Mg3Zn3S4Se2 [P3m1], under uniaxial strain of -2% in the [1-100] direction; LDA; computed electronic band gap 1.9 eV